Calculated properties

| Formula | Symmetry | Case | Method | Result |
|---|---|---|---|---|
| I<sub>8</sub>BrCl<sub>3</sub> | P1 | -0.75% isotropic strain within the (100) plane | HSE06+D3(BJ) | lowest q = 0 optical phonon frequency ν<sub>opt</sub> (minus sign if imaginary) 14.42 cm-1 |
| intermetallic LiIn<sub>5</sub> | P4/mmm | - | PET-OMat-S (machine-learned potential) | ΔE<sub>f</sub> -0.1 eV per atom |
| ordered Ga<sub>0.25</sub>Al<sub>0.75</sub>As | P-3m1 | - | SevenNet-l3i5 (machine-learned potential) | lowest q = 0 optical phonon frequency ν<sub>opt</sub> (minus sign if imaginary) 47.24 cm-1 |
| intermetallic Mn<sub>3</sub>FeNi<sub>2</sub>Al<sub>6</sub> | Cmmm | - | r2SCAN meta-GGA | magnetic moment 0.7 Bohr magnetons per atom |